According to rev-vdW-DF2, SnS₂ (space group No. 164) (1T, (0001)[1̄100] shear deformation, relaxed-stress conditions for all other components) (remark: the same calculation in r2SCAN+rVV10 missed its lab check; the indices depend on the axes' setting, which may be turned 180° about c from the usual one) has an ideal shear strength (ISS) taken as the first peak in true stress of 1.00 GPa. At the LAK on r2SCAN geometries level, AlP (F-43m) with C on 1.56% of the Al sites (3.8×10²⁰ cm⁻³) (periodic array of neutral dopants, at the undoped r2SCAN lattice, no spin-orbit coupling) (remark: not checked against measurements) shows a projection of the CBM state onto C of 2.2 % and a CBM spin splitting (minority − majority) of 0.023 eV. At the DFT-HSE06 level, Al on Si's site next to P on Si's site in Si2N2O (space group Cmc21) (charge -1, spin 1/2, about C1 symmetry, nucleus: N with 1 P at 1.71 Å and 2 Si at 1.73 to 1.74 Å, 1.71 Å from the atom with the most spin) (remark: this charge is never the stable one) shows an a_iso(¹⁴N) of 14.7 MHz, a ¹⁴N anisotropic hyperfine constant b (A∥ = a + 2b) of 1.41 MHz, a CQ(¹⁴N) of -3.08 MHz, an asymmetry parameter of the electric-field-gradient (EFG) tensor of 0.57, an integrated spin magnetization in the atom's Voronoi volume of 0.031 electrons and a site-projected net spin of s character (PAW sphere) of 0.005 electrons. According to transition-state theory with Eckart tunneling on PBE0-D3(BJ)//ωB97X-D3(BJ), the gas-phase protolysis Mo(NH2)2F4 + NH3 → Mo(NH2)3F3 + HF (remark: the same calculation in ωB97M-V missed its lab check on rates) has a log10(k∞/cm³ molecule⁻¹ s⁻¹) at 100 °C of -21.1, a log10(k∞/cm³ molecule⁻¹ s⁻¹) at 200 °C of -19.5, a log10(k∞/cm³ molecule⁻¹ s⁻¹) at 300 °C of -18.5 and a log10(k∞/cm³ molecule⁻¹ s⁻¹) at 400 °C of -17.7. At the HSE06-D3//r2SCAN+rVV10 level, Cl2 adsorbed on aminated monoclinic HfO2(001), with 3.8 bridging NH2 and 3.8 bridging OH per nm² (coverage 0.95 per nm², reacted: split into Cl (on Hf) and Cl (on N), 1 Cl-Cl bond opened) (remark: not checked against measurements; the surface is metastable, as it has a lower form; other products may be lower) shows a reactive chemisorption energy, gas-phase reference (negative = exothermic) of -1.54 eV. At the RPBE//rev-vdW-DF2 level, SiH₃N(CH₃)₂* → SiH₂N(CH₃)₂* + H* on Ni/Si-terminated NiSi(111) with 1.9 (EtCp) per nm² already adsorbed (cell cross-section 1.54 nm^2) (remark: the saddle has no imaginary mode on a rigid slab; any barrier to entering the layer is left out; the saddle is mainly another motion than the bond's breaking) shows a transition-state level on the energy profile, with the gas-phase reactant as zero of 0.77 eV. At the r2SCAN+rVV10 level, the etch step (*O)Si(OH)3 + H2O(g) → *OH + Si(OH)4(g) (H2O breaking the last Si-O back bond, with a neighbouring group of the surface as the proton's relay; once the site has reacted with 2 H2O) on α-quartz SiO₂ (101̄0) slab, vicinal silanol coverage 7.6 nm⁻² (supercell cross-section 1.31 nm²) (remark: this method missed its lab check on barriers) shows an activation barrier relative to the adsorbed reactants of 1.92 eV, a saddle-point energy relative to the separated-reactant asymptote of 1.10 eV and a reverse activation energy relative to the adsorbed products of 1.42 eV. According to HSE06-D3(BJ)//r2SCAN+rVV10, the ligand transfer F* + AlCl(CH3)2 → Cl* + AlF(CH3)2, which hands Cl to a top Zr atom (originally bonded to 5 F and 3 O; already with 2 Cl in place of as many F) on fluorinated m-ZrO₂(1̄11), F areal density 18.0 × 10¹⁴ cm⁻² (1.33 nm^2 surface supercell) (remark: not checked against measurements; the ligand ends on another atom; the starting surface has a lower form; the surface is metastable, as it has a lower form) has an overall reaction energy, separated reactants to separated products of 0.02 eV and an E_des of the gaseous product of 1.08 eV. At the HSE06 ΔSCF level, an O atom (bonded to 1 H at 0.98 Å and 2 Al at 1.78 to 1.87 Å; bonded to the added H; 2.4 Å into the amorphous Al2O3 from the interface) at an O vacancy with added 2 H (charge +4; 1.1 Å into the amorphous Al2O3 from the interface) in a stack of amorphous Al₂O₃ film on amorphous InGa₃Zn₂O₈ (remark: atoms' shifts narrowly missed their lab check; one small model of the interface; includes a wider rearrangement of the stack; an unsure alignment; atoms move off their sites; the passivant doesn't stay bonded at the defect) shows a core-level shift (CLS) of O 1s from its mean binding energy inside the pristine (defect-free) amorphous Al₂O₃ of 3.47 eV. According to rev-vdW-DF2, SiH2CH3 adsorbed on Si-terminated CoSi2(111) precovered with 2.7 Me-amd per nm² (1.49 nm² cell, Me-amd: N,N'-dimethylacetamidinate) (remark: this method missed its lab check on clean surfaces; an adsorbed state may be short-lived; the layer has a lower arrangement that the search missed) has a formation energy relative to CH₄(g), SiH₄(g) and H₂(g) of -0.68 eV. According to r2SCAN+rVV10, ZnEt2 adsorbed on bare rutile GeO2(110) (coverage 0.93 × 10¹⁴ cm⁻², molecular state) (remark: at best metastable, as a reacted form is lower in r2SCAN+rVV10) has a Bader charge on the adsorbate (net, positive for electron loss) of 0.18 e and an adsorption-induced vacuum level shift of -0.49 eV. At the r2SCAN+rVV10 level, a neutral P atom on C's site in unterminated diamond(001) surface in its 2×1 reconstruction (periodic surface cell, 1.01 nm²) (remark: a carrier lies partly on the slab's underside; a structure isn't fully relaxed; its electronic state is in doubt; the reference's carrier lies at the surface, so it depends on that one's depth) shows an avg. P-host bond length (P in atomic layer 2) of 1.74 Å. According to harmonic transition-state theory on optB88-vdW//rev-vdW-DF2, the reaction HfCp2(NH)* + H* → HfCp(NH)* + CpH* on Hf/N-terminated HfN(100) (remark: the same calculation in rev-vdW-DF2 missed its lab check on barriers; the saddle is only one stage's, and another may be higher; the barrier may be far too high, as the path may not begin at the reactant's lowest pose; DFT didn't follow the whole path) has a common logarithm of the rate constant of the back reaction in s⁻¹ per site, at 300 °C and unit coverages of 0.0. At the ωB97X-D3(BJ) level, the product complex of the gas-phase protolysis Cu(P(CH3)3)Cp + N2H4 → Cu(P(CH3)3)(NH2NH) + CpH (multiplicity = 1) shows a ΔS(298 K, 1 bar) relative to separated reactants of -167.1 J/(mol K) and a Hirshfeld charge of the first reactant fragment of 0.35 e. At the binary-encounter-Bethe (BEB) theory on G0W0 levels//ωB97X-D3(BJ) level, gaseous InMe2(iPr) (name: isopropyldimethylindium) (remark: this method missed its lab check) shows a maximum total ionisation cross section by electron impact of 20.7 Å². According to r2SCAN on HSE06 geometries, Bi incorporated on the Hf sublattice (Bi_Hf) in hafnon (HfSiO₄) (charge 0, spin 1/2, about D2d symmetry, nucleus: Hf with 8 O at 2.09 to 2.26 Å, 6.6 Å from the atom with the most spin, mean of 4 alike) has an integrated spin magnetization in the atom's Voronoi volume of 0.001 electrons.